Simulation summary

1. O-precovered Ru(0001) (0.25 ML, hcp sites, 2×2), intact adsorbed InCl3, coverage 0.99 per nm²: r2SCAN on r2SCAN+rVV10 geometries (remark: partly dissociated, with a bond stretched by over 18%; at best metastable, as a reacted form is lower) work function after adsorption 6.02 eV
2. clean (110) surface of molybdenum, reacted H2S (split into S (on Mo) and 2 × H (on Mo)), coverage 0.89 per nm²: r2SCAN on r2SCAN+rVV10 geometries (remark: other products may be lower) work function after adsorption 4.69 eV
3. bare RuAl(110), intact adsorbed SiMe3(OH), coverage 1.00 per nm²: r2SCAN on r2SCAN+rVV10 geometries work function after adsorption 3.70 eV
4. Ir(111), with a quarter layer of O in fcc hollows (2×2), intact adsorbed SiMe3(OMe), coverage 0.98 per nm²: r2SCAN on r2SCAN+rVV10 geometries (remark: a bond of the surface opens) work function after adsorption 4.54 eV